GaAlP2 [R3m], temperature: 300 by Boltzmann equation in PET-MAD, on a structure that the potential relaxed and DFT didn't -> MLIP-BTE ⟨κ_lat⟩ at 300 K 50.15 W m-1 K-1, highest principal lattice thermal conductivity at 300 K from the Peierls–Boltzmann equation with a machine-learned force field 54.06 W m-1 K-1, lowest principal lattice thermal conductivity (LTC) at 300 K from a phonon BTE calculation with a machine learning potential (MLP) 42.34 W m-1 K-1, κ_ph anisotropy ratio (max/min, 300 K, MLFF + BTE) 1.28, average isotopically pure lattice thermal conductivity at 300 K (BTE, machine-learning potential) 51.29 W m-1 K-1, average fractional linewidth Γ/ω at T = 300 K from the phonon BTE with an ML potential 0.54 %
YSiO [R-3m], temperature: 300 by Boltzmann equation in PET-MAD, on a structure that the potential relaxed and DFT didn't -> MLIP-BTE ⟨κ_lat⟩ at 300 K 10.23 W m-1 K-1, highest principal lattice thermal conductivity at 300 K from the Peierls–Boltzmann equation with a machine-learned force field 13.13 W m-1 K-1, lowest principal lattice thermal conductivity (LTC) at 300 K from a phonon BTE calculation with a machine learning potential (MLP) 4.43 W m-1 K-1, κ_ph anisotropy ratio (max/min, 300 K, MLFF + BTE) 2.96, average isotopically pure lattice thermal conductivity at 300 K (BTE, machine-learning potential) 10.30 W m-1 K-1, average fractional linewidth Γ/ω at T = 300 K from the phonon BTE with an ML potential 1.31 %
CaTaNbO4 [Pmm2], temperature: 300 by Boltzmann equation in PET-MAD, on a structure that the potential relaxed and DFT didn't -> MLIP-BTE ⟨κ_lat⟩ at 300 K 18.53 W m-1 K-1, highest principal lattice thermal conductivity at 300 K from the Peierls–Boltzmann equation with a machine-learned force field 29.72 W m-1 K-1, lowest principal lattice thermal conductivity (LTC) at 300 K from a phonon BTE calculation with a machine learning potential (MLP) 5.23 W m-1 K-1, κ_ph anisotropy ratio (max/min, 300 K, MLFF + BTE) 5.68, average isotopically pure lattice thermal conductivity at 300 K (BTE, machine-learning potential) 18.72 W m-1 K-1, average fractional linewidth Γ/ω at T = 300 K from the phonon BTE with an ML potential 0.70 %
CoAlO3 [R-3], temperature: 300 by Boltzmann equation in PET-MAD, on a structure that the potential relaxed and DFT didn't -> MLIP-BTE ⟨κ_lat⟩ at 300 K 35.46 W m-1 K-1, highest principal lattice thermal conductivity at 300 K from the Peierls–Boltzmann equation with a machine-learned force field 36.12 W m-1 K-1, lowest principal lattice thermal conductivity (LTC) at 300 K from a phonon BTE calculation with a machine learning potential (MLP) 34.14 W m-1 K-1, κ_ph anisotropy ratio (max/min, 300 K, MLFF + BTE) 1.06, average isotopically pure lattice thermal conductivity at 300 K (BTE, machine-learning potential) 35.49 W m-1 K-1, average fractional linewidth Γ/ω at T = 300 K from the phonon BTE with an ML potential 0.55 %
Li2MnO3 [C2/m], temperature: 300 by Boltzmann equation in PET-OMat, on a structure that the potential relaxed and DFT didn't -> MLIP-BTE ⟨κ_lat⟩ at 300 K 6.82 W m-1 K-1, highest principal lattice thermal conductivity at 300 K from the Peierls–Boltzmann equation with a machine-learned force field 8.23 W m-1 K-1, lowest principal lattice thermal conductivity (LTC) at 300 K from a phonon BTE calculation with a machine learning potential (MLP) 4.81 W m-1 K-1, κ_ph anisotropy ratio (max/min, 300 K, MLFF + BTE) 1.71, average isotopically pure lattice thermal conductivity at 300 K (BTE, machine-learning potential) 6.87 W m-1 K-1, average fractional linewidth Γ/ω at T = 300 K from the phonon BTE with an ML potential 4.50 %
RbBaYWO6 [F-43m], temperature: 300 by Boltzmann equation in PET-MAD, on a structure that the potential relaxed and DFT didn't -> MLIP-BTE ⟨κ_lat⟩ at 300 K 3.51 W m-1 K-1, highest principal lattice thermal conductivity at 300 K from the Peierls–Boltzmann equation with a machine-learned force field 3.51 W m-1 K-1, lowest principal lattice thermal conductivity (LTC) at 300 K from a phonon BTE calculation with a machine learning potential (MLP) 3.51 W m-1 K-1, κ_ph anisotropy ratio (max/min, 300 K, MLFF + BTE) 1.00, average isotopically pure lattice thermal conductivity at 300 K (BTE, machine-learning potential) 3.52 W m-1 K-1, average fractional linewidth Γ/ω at T = 300 K from the phonon BTE with an ML potential 2.46 %
HfS2 [P-3m1], temperature: 300 by Boltzmann equation in PET-MAD, on a structure that the potential relaxed and DFT didn't -> MLIP-BTE ⟨κ_lat⟩ at 300 K 11.21 W m-1 K-1, highest principal lattice thermal conductivity at 300 K from the Peierls–Boltzmann equation with a machine-learned force field 16.47 W m-1 K-1, lowest principal lattice thermal conductivity (LTC) at 300 K from a phonon BTE calculation with a machine learning potential (MLP) 0.69 W m-1 K-1, κ_ph anisotropy ratio (max/min, 300 K, MLFF + BTE) 23.76, average isotopically pure lattice thermal conductivity at 300 K (BTE, machine-learning potential) 11.29 W m-1 K-1, average fractional linewidth Γ/ω at T = 300 K from the phonon BTE with an ML potential 2.40 %
Cs2Li3GaO4 [Ibam], temperature: 300 by Boltzmann equation in PET-MAD, on a structure that the potential relaxed and DFT didn't -> MLIP-BTE ⟨κ_lat⟩ at 300 K 4.37 W m-1 K-1, highest principal lattice thermal conductivity at 300 K from the Peierls–Boltzmann equation with a machine-learned force field 6.21 W m-1 K-1, lowest principal lattice thermal conductivity (LTC) at 300 K from a phonon BTE calculation with a machine learning potential (MLP) 1.99 W m-1 K-1, κ_ph anisotropy ratio (max/min, 300 K, MLFF + BTE) 3.13, average isotopically pure lattice thermal conductivity at 300 K (BTE, machine-learning potential) 4.39 W m-1 K-1, average fractional linewidth Γ/ω at T = 300 K from the phonon BTE with an ML potential 3.29 %
NiAl2GeO6 [R3], temperature: 300 by Boltzmann equation in PET-OMat, on a structure that the potential relaxed and DFT didn't -> MLIP-BTE ⟨κ_lat⟩ at 300 K 13.72 W m-1 K-1, highest principal lattice thermal conductivity at 300 K from the Peierls–Boltzmann equation with a machine-learned force field 13.85 W m-1 K-1, lowest principal lattice thermal conductivity (LTC) at 300 K from a phonon BTE calculation with a machine learning potential (MLP) 13.65 W m-1 K-1, κ_ph anisotropy ratio (max/min, 300 K, MLFF + BTE) 1.01, average isotopically pure lattice thermal conductivity at 300 K (BTE, machine-learning potential) 13.95 W m-1 K-1, average fractional linewidth Γ/ω at T = 300 K from the phonon BTE with an ML potential 1.27 %
Cs4NbInP4 [P2_12_12], temperature: 300 by Boltzmann equation in PET-MAD, on a structure that the potential relaxed and DFT didn't -> MLIP-BTE ⟨κ_lat⟩ at 300 K 0.56 W m-1 K-1, highest principal lattice thermal conductivity at 300 K from the Peierls–Boltzmann equation with a machine-learned force field 1.05 W m-1 K-1, lowest principal lattice thermal conductivity (LTC) at 300 K from a phonon BTE calculation with a machine learning potential (MLP) 0.27 W m-1 K-1, κ_ph anisotropy ratio (max/min, 300 K, MLFF + BTE) 3.93, average isotopically pure lattice thermal conductivity at 300 K (BTE, machine-learning potential) 0.56 W m-1 K-1, average fractional linewidth Γ/ω at T = 300 K from the phonon BTE with an ML potential 3.73 %
MgTiB2O6 [R-3], temperature: 300 by Boltzmann equation in PET-MAD, on a structure that the potential relaxed and DFT didn't -> MLIP-BTE ⟨κ_lat⟩ at 300 K 10.95 W m-1 K-1, highest principal lattice thermal conductivity at 300 K from the Peierls–Boltzmann equation with a machine-learned force field 12.21 W m-1 K-1, lowest principal lattice thermal conductivity (LTC) at 300 K from a phonon BTE calculation with a machine learning potential (MLP) 8.42 W m-1 K-1, κ_ph anisotropy ratio (max/min, 300 K, MLFF + BTE) 1.45, average isotopically pure lattice thermal conductivity at 300 K (BTE, machine-learning potential) 11.22 W m-1 K-1, average fractional linewidth Γ/ω at T = 300 K from the phonon BTE with an ML potential 1.14 %
GaAlO3 [R-3], temperature: 300 by Boltzmann equation in PET-MAD, on a structure that the potential relaxed and DFT didn't -> MLIP-BTE ⟨κ_lat⟩ at 300 K 15.19 W m-1 K-1, highest principal lattice thermal conductivity at 300 K from the Peierls–Boltzmann equation with a machine-learned force field 16.76 W m-1 K-1, lowest principal lattice thermal conductivity (LTC) at 300 K from a phonon BTE calculation with a machine learning potential (MLP) 14.41 W m-1 K-1, κ_ph anisotropy ratio (max/min, 300 K, MLFF + BTE) 1.16, average isotopically pure lattice thermal conductivity at 300 K (BTE, machine-learning potential) 15.31 W m-1 K-1, average fractional linewidth Γ/ω at T = 300 K from the phonon BTE with an ML potential 1.34 %